Tl2CuVSe4 (C2/c, #15); r2SCAN+rVV10; energy of formation -0.6 eV/atom
LiCu4Mg5(SO4)5F5 (P-1, #2); r2SCAN; energy of formation -2.0 eV/atom
boron arsenate (C2221, #20); r2SCAN; energy of formation -1.8 eV/atom
HfTi3CN3 (R3m, #160); r2SCAN; energy of formation -1.7 eV/atom
Ca3SnGe2(BO3)6 (P-1, #2); r2SCAN; energy of formation -2.6 eV/atom
HfNbC2 (R-3m, #166); r2SCAN; energy of formation -0.9 eV/atom
CsBiO2 (Pbcm, #57); r2SCAN; energy of formation -1.4 eV/atom
BaLu2Se4 (Pnma, #62); r2SCAN; energy of formation -2.2 eV/atom